Relaxed structures from a DFT study of Pt(CO) adsorbed on Si-terminated PtSi(011) (axes b < a < c) precovered with 12.7 Pt per nm²

They can include metastable forms and reference structures, such as a clean host or a free molecule. Learned potentials proposed many of the starting structures, and made any amorphous part.

A slab (COPt69Si48), relaxed in rev-vdW-DF2 with the first 48 atoms held:
119
Lattice="13.2958 0 0 -5.9615 11.8844 0 0 0 27.5" pbc="T T F"
Si 6.135 1.099 6
Si 12.101 1.52 6
Si 1.321 4.07 6
Si 7.286 4.491 6
Si -3.494 7.041 6
Si 2.472 7.462 6
Si 4.988 10.012 6
Si -2.342 10.433 6
Pt 3.877 0.831 6.859
Pt 8.06 2.352 6.859
Pt -0.938 3.802 6.859
Pt 3.245 5.323 6.859
Pt 7.544 6.773 6.859
Pt -1.569 8.294 6.859
Pt 2.729 9.744 6.859
Pt 6.912 11.265 6.859
Pt 10.164 0.376 7.21
Pt 1.167 1.826 7.21
Pt 5.35 3.347 7.21
Pt 9.648 4.797 7.21
Pt 0.535 6.318 7.21
Pt 4.834 7.768 7.21
Pt -4.279 9.289 7.21
Pt 0.019 10.739 7.21
Si 7.906 0.108 8.069
Si 10.422 2.658 8.069
Si 3.091 3.079 8.069
Si 5.607 5.629 8.069
Si -1.723 6.051 8.069
Si 0.793 8.601 8.069
Si 6.758 9.022 8.069
Si -4.021 11.572 8.069
Si 4.608 0.151 9.099
Si 7.124 2.701 9.099
Si -0.206 3.122 9.099
Si 2.31 5.672 9.099
Si 8.275 6.093 9.099
Si -2.505 8.643 9.099
Si 3.461 9.065 9.099
Si 5.977 11.615 9.099
Pt 0.567 0.984 9.958
Pt 4.866 2.433 9.958
Pt 9.049 3.955 9.958
Pt 0.051 5.405 9.958
Pt 4.234 6.926 9.958
Pt 8.533 8.376 9.958
Pt -0.58 9.897 9.958
Pt 3.719 11.347 9.958
Pt 2.149 3.485 10.24
Pt 6.328 4.912 10.235
Pt -2.661 6.4 10.233
Pt 6.959 0.446 10.26
Pt 11.16 1.973 10.29
Pt 1.537 7.909 10.268
Pt 5.832 9.392 10.261
Pt -3.296 10.887 10.299
Si 2.88 1.334 11.043
Si 6.565 7.209 11.063
Si 8.858 1.696 11.171
Si -1.904 4.253 11.182
Si 4.08 4.659 11.23
Si -0.71 7.61 11.16
Si 1.757 10.181 11.191
Si 7.774 10.573 11.271
Si 8.077 4.217 12.249
Si 0.746 4.616 12.247
Si 9.31 7.665 12.196
Si 4.482 10.573 12.236
Si -0.514 1.367 12.325
Si 3.262 7.223 12.316
Si -1.546 10.096 12.314
Si 5.584 1.6 12.394
Pt 1.549 2.444 12.781
Pt 10.032 5.45 12.835
Pt 5.283 8.351 12.836
Pt 10.427 0.954 12.927
Pt 5.696 3.939 12.91
Pt 0.479 11.27 12.938
Pt 3.54 0.328 13.022
Pt 0.951 6.835 12.969
Pt 7.413 6.438 13.088
Pt -4.088 9.809 13.133
Pt -1.718 7.942 13.238
Pt 7.922 2.128 13.303
Pt -1.163 3.616 13.334
Pt 2.622 9.407 13.261
Pt 6.669 11.058 13.29
Pt 3.123 5.087 13.363
Pt 0.036 1.444 14.836
Pt 5.126 1.583 14.915
Pt 9.764 3.938 14.946
Si 6.153 7.137 15.024
Pt 3.864 7.54 15.041
Pt -1.477 10.461 14.972
Si 9.704 0.314 15.055
Si 4.582 3.878 15.089
Si 1.003 10.151 15.143
Pt -1.653 5.889 15.218
Si 8.244 8.699 15.159
Pt 2.576 2.618 15.346
Si 0.799 6.131 15.277
Si 2.985 0.345 15.48
Pt 6.005 9.453 15.493
Pt 7.436 0.505 15.649
Pt -0.164 8.202 15.648
Pt 7.247 3.347 15.695
Pt 8.323 6.263 15.664
Pt -2.898 8.218 15.704
Pt -4.934 11.008 15.697
Pt 0.308 3.933 15.837
Si 11.579 2.746 15.936
Pt 3.279 10.1 15.911
Pt 2.796 5.237 16.186
Pt 11.605 0.125 16.364
Pt 5.661 5.398 16.41
Pt 9.496 1.975 16.681
Pt 2.002 7.806 17.055
C 3.253 7.705 18.431
O 4.012 7.64 19.294

A slab (COPt69Si48), relaxed in rev-vdW-DF2 with the first 48 atoms held:
119
Lattice="13.2958 0 0 -5.9615 11.8844 0 0 0 27.5" pbc="T T F"
Si 6.135 1.099 6
Si 12.101 1.52 6
Si 1.321 4.07 6
Si 7.286 4.491 6
Si -3.494 7.041 6
Si 2.472 7.462 6
Si 4.988 10.012 6
Si -2.342 10.433 6
Pt 3.877 0.831 6.859
Pt 8.06 2.352 6.859
Pt -0.938 3.802 6.859
Pt 3.245 5.323 6.859
Pt 7.544 6.773 6.859
Pt -1.569 8.294 6.859
Pt 2.729 9.744 6.859
Pt 6.912 11.265 6.859
Pt 10.164 0.376 7.21
Pt 1.167 1.826 7.21
Pt 5.35 3.347 7.21
Pt 9.648 4.797 7.21
Pt 0.535 6.318 7.21
Pt 4.834 7.768 7.21
Pt -4.279 9.289 7.21
Pt 0.019 10.739 7.21
Si 7.906 0.108 8.069
Si 10.422 2.658 8.069
Si 3.091 3.079 8.069
Si 5.607 5.629 8.069
Si -1.723 6.051 8.069
Si 0.793 8.601 8.069
Si 6.758 9.022 8.069
Si -4.021 11.572 8.069
Si 4.608 0.151 9.099
Si 7.124 2.701 9.099
Si -0.206 3.122 9.099
Si 2.31 5.672 9.099
Si 8.275 6.093 9.099
Si -2.505 8.643 9.099
Si 3.461 9.065 9.099
Si 5.977 11.615 9.099
Pt 0.567 0.984 9.958
Pt 4.866 2.433 9.958
Pt 9.049 3.955 9.958
Pt 0.051 5.405 9.958
Pt 4.234 6.926 9.958
Pt 8.533 8.376 9.958
Pt -0.58 9.897 9.958
Pt 3.719 11.347 9.958
Pt 2.146 3.436 10.231
Pt -2.647 6.42 10.233
Pt 5.818 9.38 10.219
Pt 6.985 0.49 10.254
Pt 11.161 1.986 10.293
Pt 6.341 4.927 10.258
Pt 1.499 7.902 10.251
Pt -3.27 10.894 10.282
Si 6.574 7.215 11.126
Si 1.75 10.194 11.126
Si 7.749 10.598 11.143
Si 2.9 1.286 11.162
Si 8.908 1.697 11.225
Si -1.895 4.268 11.162
Si 4.096 4.647 11.171
Si -0.753 7.647 11.247
Si 5.609 1.671 12.222
Si 0.741 4.716 12.239
Si 9.222 7.67 12.249
Si -0.445 1.284 12.275
Si 3.227 7.197 12.341
Si -1.591 10.222 12.334
Si 4.423 10.636 12.265
Si 8.099 4.186 12.377
Pt 1.513 2.449 12.821
Pt 10.071 5.464 12.809
Pt 5.261 8.383 12.784
Pt 0.444 11.369 12.828
Pt 10.526 1.065 12.967
Pt 5.673 3.926 12.969
Pt 0.848 6.996 12.963
Pt -3.985 9.98 12.955
Pt 2.98 4.991 13.198
Pt 7.343 6.371 13.182
Pt 2.55 9.405 13.185
Pt 6.68 10.952 13.206
Pt 3.688 0.635 13.289
Pt 7.882 2.009 13.346
Pt -1.105 3.606 13.286
Pt -1.872 8.043 13.297
Pt 1.217 0.538 14.705
Si 4.274 2.611 14.691
Pt 8.554 4.397 14.905
Pt 3.677 7.463 14.907
Si 8.241 9.258 14.926
Pt -0.998 10.281 14.885
Si 9.5 0.551 15.075
Si 5.926 6.636 15.21
Si -0.386 4.991 15.306
Si 1.263 9.505 15.325
Pt 2.152 3.198 15.394
Pt 7.219 0.08 15.539
Pt -2.481 6.036 15.472
Pt -0.232 7.686 15.465
Pt 5.973 9.03 15.51
Pt 11.739 0.094 15.553
Pt 6.414 2.853 15.593
Pt 4.444 4.907 15.552
Pt 1.728 5.792 15.56
Pt 3.514 10.15 15.646
Pt 8.208 7.041 15.693
Pt -0.577 2.632 15.79
Pt -2.963 8.804 15.929
Si 10.631 3.683 15.956
Pt 4.63 0.768 16.118
Si -3.161 11.173 16.189
Pt 8.904 2.241 16.504
Pt 7.842 10.671 16.721
Pt 1.718 1.28 17.184
C 1.954 1.626 18.995
O 2.121 1.827 20.117

A slab (COPt69Si48), relaxed in rev-vdW-DF2 with the first 48 atoms held:
119
Lattice="13.2958 0 0 -5.9615 11.8844 0 0 0 27.5" pbc="T T F"
Si 6.135 1.099 6
Si 12.101 1.52 6
Si 1.321 4.07 6
Si 7.286 4.491 6
Si -3.494 7.041 6
Si 2.472 7.462 6
Si 4.988 10.012 6
Si -2.342 10.433 6
Pt 3.877 0.831 6.859
Pt 8.06 2.352 6.859
Pt -0.938 3.802 6.859
Pt 3.245 5.323 6.859
Pt 7.544 6.773 6.859
Pt -1.569 8.294 6.859
Pt 2.729 9.744 6.859
Pt 6.912 11.265 6.859
Pt 10.164 0.376 7.21
Pt 1.167 1.826 7.21
Pt 5.35 3.347 7.21
Pt 9.648 4.797 7.21
Pt 0.535 6.318 7.21
Pt 4.834 7.768 7.21
Pt -4.279 9.289 7.21
Pt 0.019 10.739 7.21
Si 7.906 0.108 8.069
Si 10.422 2.658 8.069
Si 3.091 3.079 8.069
Si 5.607 5.629 8.069
Si -1.723 6.051 8.069
Si 0.793 8.601 8.069
Si 6.758 9.022 8.069
Si -4.021 11.572 8.069
Si 4.608 0.151 9.099
Si 7.124 2.701 9.099
Si -0.206 3.122 9.099
Si 2.31 5.672 9.099
Si 8.275 6.093 9.099
Si -2.505 8.643 9.099
Si 3.461 9.065 9.099
Si 5.977 11.615 9.099
Pt 0.567 0.984 9.958
Pt 4.866 2.433 9.958
Pt 9.049 3.955 9.958
Pt 0.051 5.405 9.958
Pt 4.234 6.926 9.958
Pt 8.533 8.376 9.958
Pt -0.58 9.897 9.958
Pt 3.719 11.347 9.958
Pt 6.976 0.473 10.245
Pt 2.158 3.439 10.24
Pt 6.338 4.951 10.244
Pt -2.661 6.415 10.218
Pt 5.823 9.379 10.241
Pt -3.279 10.88 10.236
Pt 11.138 1.962 10.253
Pt 1.546 7.915 10.251
Si -1.903 4.249 11.115
Si -0.717 7.621 11.14
Si 1.76 10.192 11.14
Si 2.919 1.268 11.175
Si 8.882 1.696 11.235
Si 4.025 4.705 11.193
Si 6.565 7.227 11.159
Si 7.749 10.604 11.175
Si 5.527 1.657 12.248
Si 4.494 10.605 12.214
Si -0.385 1.227 12.347
Si 8.033 4.195 12.344
Si 0.764 4.688 12.293
Si 9.164 7.596 12.278
Si -1.557 10.14 12.32
Si 3.282 7.237 12.394
Pt 1.611 2.472 12.822
Pt 5.614 3.947 12.842
Pt 10.05 5.393 12.773
Pt 0.409 11.367 12.821
Pt 0.899 7.005 12.929
Pt 5.281 8.42 12.857
Pt -3.926 9.88 12.883
Pt 10.479 0.994 12.958
Pt -1.144 3.398 13.169
Pt 7.286 6.363 13.237
Pt -1.811 7.896 13.196
Pt 3.655 0.435 13.266
Pt 7.754 2.03 13.303
Pt 3.026 5.053 13.341
Pt 2.561 9.535 13.256
Pt 6.76 10.939 13.294
Pt -0.093 9.434 14.577
Si 3.206 11.53 14.619
Pt -0.003 1.514 14.908
Si 4.632 3.349 14.884
Pt 8.554 4.382 14.893
Pt 3.965 7.232 14.931
Si -0.052 6.483 15.025
Si -4.603 9.326 15.085
Si 2.229 0.728 15.305
Si 10.862 3.583 15.292
Pt -2.328 5.961 15.376
Pt 7.041 0.192 15.491
Pt 2.364 3.15 15.509
Si 6.204 6.548 15.471
Pt 6.32 8.982 15.476
Pt 9.343 1.872 15.597
Pt -0.141 4.172 15.591
Pt 8.495 7.053 15.622
Pt 5.36 11.711 15.569
Pt 4.454 1.161 15.821
Pt -2.505 8.647 15.814
Pt 6.643 2.895 15.96
Pt 1.983 5.858 16.047
Pt 3.66 9.647 15.994
Pt -5.296 11.168 16.242
Pt 4.739 5.048 16.409
Si 1.427 9.803 16.394
Pt -0.9 10.579 16.845
Pt 0.162 7.887 16.861
C -1.543 11.198 18.482
O -1.931 11.548 19.507

A slab (COPt69Si48), relaxed in rev-vdW-DF2 with the first 48 atoms held:
119
Lattice="13.2958 0 0 -5.9615 11.8844 0 0 0 27.5" pbc="T T F"
Si 6.135 1.099 6
Si 12.101 1.52 6
Si 1.321 4.07 6
Si 7.286 4.491 6
Si -3.494 7.041 6
Si 2.472 7.462 6
Si 4.988 10.012 6
Si -2.342 10.433 6
Pt 3.877 0.831 6.859
Pt 8.06 2.352 6.859
Pt -0.938 3.802 6.859
Pt 3.245 5.323 6.859
Pt 7.544 6.773 6.859
Pt -1.569 8.294 6.859
Pt 2.729 9.744 6.859
Pt 6.912 11.265 6.859
Pt 10.164 0.376 7.21
Pt 1.167 1.826 7.21
Pt 5.35 3.347 7.21
Pt 9.648 4.797 7.21
Pt 0.535 6.318 7.21
Pt 4.834 7.768 7.21
Pt -4.279 9.289 7.21
Pt 0.019 10.739 7.21
Si 7.906 0.108 8.069
Si 10.422 2.658 8.069
Si 3.091 3.079 8.069
Si 5.607 5.629 8.069
Si -1.723 6.051 8.069
Si 0.793 8.601 8.069
Si 6.758 9.022 8.069
Si -4.021 11.572 8.069
Si 4.608 0.151 9.099
Si 7.124 2.701 9.099
Si -0.206 3.122 9.099
Si 2.31 5.672 9.099
Si 8.275 6.093 9.099
Si -2.505 8.643 9.099
Si 3.461 9.065 9.099
Si 5.977 11.615 9.099
Pt 0.567 0.984 9.958
Pt 4.866 2.433 9.958
Pt 9.049 3.955 9.958
Pt 0.051 5.405 9.958
Pt 4.234 6.926 9.958
Pt 8.533 8.376 9.958
Pt -0.58 9.897 9.958
Pt 3.719 11.347 9.958
Pt 2.158 3.434 10.242
Pt 6.337 4.948 10.232
Pt 1.528 7.916 10.227
Pt 5.823 9.393 10.225
Pt -3.286 10.886 10.246
Pt 6.986 0.477 10.252
Pt 11.16 1.963 10.264
Pt -2.66 6.41 10.252
Si 2.909 1.271 11.143
Si -1.901 4.25 11.143
Si 6.595 7.227 11.121
Si 1.762 10.189 11.143
Si 8.909 1.682 11.225
Si 4.049 4.686 11.199
Si -0.784 7.676 11.2
Si 7.73 10.613 11.203
Si 5.646 1.654 12.199
Si 0.748 4.635 12.235
Si -0.412 1.229 12.316
Si 8.128 4.178 12.343
Si 9.241 7.611 12.294
Si 4.366 10.568 12.283
Si 3.241 7.198 12.357
Si -1.573 10.188 12.367
Pt 1.579 2.453 12.838
Pt 5.694 3.941 12.837
Pt 0.821 6.926 12.833
Pt 5.263 8.403 12.772
Pt 0.436 11.363 12.826
Pt 10.114 5.414 12.858
Pt -3.95 9.912 12.886
Pt 10.498 0.936 12.958
Pt -1.121 3.408 13.207
Pt 7.326 6.338 13.178
Pt 2.442 9.35 13.238
Pt 3.664 0.581 13.268
Pt 2.965 4.991 13.319
Pt 6.714 10.97 13.336
Pt 7.931 2.037 13.366
Pt -1.798 8.011 13.35
Si 4.199 2.881 14.43
Pt 0.112 1.448 14.928
Si -0.255 6.433 14.869
Pt 3.71 7.374 14.852
Si 8.198 9.501 14.927
Pt -1.075 10.392 14.915
Pt 8.474 4.509 14.971
Si 9.61 0.43 15.13
Si 10.728 4 15.096
Si 6.022 6.48 15.299
Si 2.325 0.789 15.436
Pt 5.973 8.89 15.423
Si 1.169 9.632 15.428
Pt 7.202 0.149 15.482
Pt 6.359 3 15.507
Pt -2.499 6.311 15.647
Pt 8.264 7.22 15.585
Pt 2.238 3.191 15.692
Pt 3.468 10.011 15.66
Pt -0.272 4.223 15.767
Pt 4.413 4.917 15.789
Pt 4.583 1.02 15.886
Pt 1.777 5.934 15.876
Pt 5.708 11.486 15.945
Pt -3.064 9.072 16.052
Pt -0.379 8.185 16.32
Pt 8.719 2.217 16.423
Pt 11.385 2.195 16.531
Pt -4.872 11.122 16.54
C 9.994 2.242 17.993
O 9.939 2.28 19.162

A slab (Pt68Si48), relaxed in rev-vdW-DF2 with the first 48 atoms held:
116
Lattice="13.2958 0 0 -5.9615 11.8844 0 0 0 27.5" pbc="T T F"
Si 6.135 1.099 6
Si 12.101 1.52 6
Si 1.321 4.07 6
Si 7.286 4.491 6
Si -3.494 7.041 6
Si 2.472 7.462 6
Si 4.988 10.012 6
Si -2.342 10.433 6
Pt 3.877 0.831 6.859
Pt 8.06 2.352 6.859
Pt -0.938 3.802 6.859
Pt 3.245 5.323 6.859
Pt 7.544 6.773 6.859
Pt -1.569 8.294 6.859
Pt 2.729 9.744 6.859
Pt 6.912 11.265 6.859
Pt 10.164 0.376 7.21
Pt 1.167 1.826 7.21
Pt 5.35 3.347 7.21
Pt 9.648 4.797 7.21
Pt 0.535 6.318 7.21
Pt 4.834 7.768 7.21
Pt -4.279 9.289 7.21
Pt 0.019 10.739 7.21
Si 7.906 0.108 8.069
Si 10.422 2.658 8.069
Si 3.091 3.079 8.069
Si 5.607 5.629 8.069
Si -1.723 6.051 8.069
Si 0.793 8.601 8.069
Si 6.758 9.022 8.069
Si -4.021 11.572 8.069
Si 4.608 0.151 9.099
Si 7.124 2.701 9.099
Si -0.206 3.122 9.099
Si 2.31 5.672 9.099
Si 8.275 6.093 9.099
Si -2.505 8.643 9.099
Si 3.461 9.065 9.099
Si 5.977 11.615 9.099
Pt 0.567 0.984 9.958
Pt 4.866 2.433 9.958
Pt 9.049 3.955 9.958
Pt 0.051 5.405 9.958
Pt 4.234 6.926 9.958
Pt 8.533 8.376 9.958
Pt -0.58 9.897 9.958
Pt 3.719 11.347 9.958
Pt 2.149 3.439 10.237
Pt -2.648 6.425 10.235
Pt 1.501 7.9 10.249
Pt 5.816 9.379 10.223
Pt 6.983 0.489 10.254
Pt 11.158 1.983 10.296
Pt 6.342 4.929 10.26
Pt -3.274 10.892 10.278
Si -1.906 4.273 11.141
Si 6.578 7.217 11.126
Si 1.754 10.194 11.123
Si 2.902 1.282 11.159
Si 8.907 1.693 11.23
Si 4.096 4.644 11.175
Si -0.749 7.645 11.248
Si 7.741 10.602 11.155
Si 5.601 1.662 12.223
Si 0.757 4.712 12.223
Si 9.22 7.661 12.247
Si -0.451 1.29 12.266
Si 3.213 7.201 12.329
Si -1.584 10.216 12.332
Si 4.448 10.627 12.268
Si 8.092 4.181 12.376
Pt 1.513 2.427 12.825
Pt 10.068 5.457 12.812
Pt 5.252 8.371 12.788
Pt 0.448 11.369 12.828
Pt -3.982 9.972 12.943
Pt 10.521 1.048 12.974
Pt 5.655 3.915 12.97
Pt 0.85 6.99 12.965
Pt -1.096 3.615 13.242
Pt 2.977 4.995 13.211
Pt 7.332 6.359 13.181
Pt 2.558 9.411 13.182
Pt 6.701 10.977 13.239
Pt 3.671 0.616 13.287
Pt -1.87 8.037 13.297
Pt 7.884 2.01 13.351
Si 4.259 2.621 14.68
Pt 1.211 0.635 14.815
Pt 8.546 4.397 14.911
Pt 3.639 7.429 14.89
Si 8.204 9.222 14.877
Pt -0.986 10.255 14.881
Si 9.547 0.538 15.108
Si 5.898 6.611 15.203
Si -0.419 4.994 15.278
Si 1.278 9.476 15.326
Pt 2.138 3.137 15.406
Pt 7.257 0.059 15.518
Pt -2.506 6.052 15.48
Pt -0.237 7.667 15.468
Pt 5.955 8.996 15.508
Pt 11.788 0.068 15.592
Pt 6.408 2.855 15.589
Pt 4.417 4.886 15.581
Pt 1.708 5.743 15.563
Pt 3.529 10.132 15.648
Pt -0.663 2.637 15.731
Pt 8.18 7.029 15.699
Pt -2.996 8.811 15.901
Si 10.588 3.727 16.045
Pt 4.671 0.768 16.058
Si -3.14 11.233 16.063
Pt 8.887 2.231 16.509
Pt -5.338 10.641 16.663
